crystal	space group	theory	result
NbVAs	#189	r2SCAN	mass density 8.01 g/cm^3; decomposition energy (negative if stable) 30 meV per atom; cohesive energy (E_coh) 5.27 eV/atom; total density of states (TDOS) at E_F 0.49 per eV per atom
Rh2InH2	#139	r2SCAN	mass density 10.28 g/cm^3; cohesive energy (E_coh) 3.63 eV/atom; total density of states (TDOS) at E_F 0.367 per eV per atom